Computed values

formula  symmetry  method  result
CuSmCaO3Cl  P4/nmm  r2SCAN+U  atomic volume 14.6 Å³ per atom
C2H6N8O4  P-1  r2SCAN+rVV10  average electron effective mass 7.70 m_e